DFT results

At the DFT (r2SCAN) level, cubic Ra2AgIO6 in Fm-3m shows an electrons per atom (filled shells, Ag 4d) of 9.9, a band centre from the valence band top (filled shells, Ag 4d) of -1.81 eV, an electrons per atom (filled shells, I 5p) of 1.4, a band centre from the valence band top (filled shells, I 5p) of -6.53 eV, an electrons per atom (filled shells, O 2p) of 5.1 and a band centre from the valence band top (filled shells, O 2p) of -2.65 eV.

At the r2SCAN+rVV10 level, trigonal KNaAg2Se2 in P-3m1 shows a hole mass (in the ab plane) of 0.30 m_e and a hole mass (along c) of 4.0 m_e.

According to r2SCAN+rVV10, monoclinic RbPdThS3 in P21/m has an energy of formation of -1.58 eV per atom.

At the r2SCAN+rVV10 shifted to the HSE06 gap level, tetragonal BaU2Te5 in I4/mcm shows a refractive index at long wavelengths of 3.74, an electronic permittivity of 14.0, a refractive index at 589 nm of 3.41, a birefringence at long wavelengths of 0.686, a birefringence at 589 nm of 0.418 and an onset of direct absorption at 1 per μm of 0.85 eV.